{"compound": "Ba4 La2 Nb2 O18 Ti3", "space_group": "R-3m", "method": "r2SCAN", "formation enthalpy [eV/atom]": -3.39}
{"compound": "Al1 Pd6 Zn1", "space_group": "Cmmm", "method": "r2SCAN", "formation enthalpy [eV/atom]": -0.48}